DFT results

Compound; Space group; System; Method; Result
Bi2SeS2; Immm; CB electrons; HSE06+SOC; "Seebeck coefficient at 300 K (doping 1e+18 per cm³) -368 μV/K; Seebeck coefficient at 300 K (doping 1e+19 per cm³) -188 μV/K; Seebeck coefficient at 300 K (doping 1e+20 per cm³) -85 μV/K; Seebeck coefficient at 300 K (doping 1e+21 per cm³) -27 μV/K"
KHoP4O12; C2/c; for T = 600 K; r2SCAN; "lattice thermal conductivity 1.0 W/(m K); isotopically pure lattice thermal conductivity 1.0 W/(m K); lattice thermal conductivity in 100 nm grains 1.0 W/(m K); lattice thermal diffusivity 0.38 mm²/s; isochoric heat capacity 2.73 MJ/(m³ K); heat capacity weighted anharmonic linewidth percent of frequency 7.8"